Ag2CdSnSe3S in Cm, Ag_{i} center
functional: a hydrogen-like model (on r2SCAN+rVV10's band mass)
remark: a hydrogen-like estimate
donor depth below Ec: 0.01 eV
trap depth of the deepest defect level, relative to the nearest band edge: 0.01 eV

Sc4SbS3 in P6_3/mmc
functional: DFT-r2SCAN
net magnetization: 0.0 Bohr magnetons per atom